Computed values

CrPd3Cu3(0001) in P6_3/m, No. 176, 4.4 Å film by PET-OMat-S (machine-learned potential) (remark: not the ground state) -> E_surf 1.35 J/m²
RuFeSi(100) in Cmcm, No. 63, 5.7 Å film by SevenNet-l3i5 (machine-learned potential) -> E_surf 2.14 J/m²
V2CS(11-20) in R-3m, No. 166, 6.1 Å film by r2SCAN meta-GGA (remark: doubtful) -> E_surf 1.95 J/m²
BaMg2AuSi(100) in I4mm, No. 107, 9.1 Å film by PET-OMat-S (machine-learned potential) -> E_surf 0.73 J/m²
TiBi2(010) in Fddd, No. 70, 5.1 Å film by HSE06 hybrid DFT (remark: doubtful: it includes the strain energy of another functional's geometry) -> E_surf 0.77 J/m²
NaTaN2(110) in I-42d, No. 122, 7.5 Å film by PET-MAD-S 1.6 (machine-learned potential) -> E_surf 1.94 J/m²
In2GaAsSb2(100) in I-4m2, No. 119, 8.8 Å film by DFT (PBEsol) -> E_surf 0.49 J/m²
CsClF in I4/mmm, (110) surface, 12.0 Å film by vdW-DF2 (remark: doubtful: it includes the strain energy of another functional's geometry) -> E_surf 0.21 J/m²
Sr5SnSe6 in C2/m, (010) surface, 13.1 Å film by r2SCAN meta-GGA -> E_surf 0.73 J/m²
Y3MnAl3Ge2 in P-62m, (10-10) surface, 11.9 Å film by r2SCAN meta-GGA (remark: not the ground state) -> E_surf 1.26 J/m²
ScPtNiGa in P-6m2, (11-20) surface, 4.1 Å film by HSE06 hybrid DFT (remark: doubtful: it includes the strain energy of another functional's geometry) -> E_surf 1.58 J/m²
Nb3Cr(110) in Fm-3m, No. 225, 4.5 Å film by DFT (PBEsol) -> E_surf 2.40 J/m²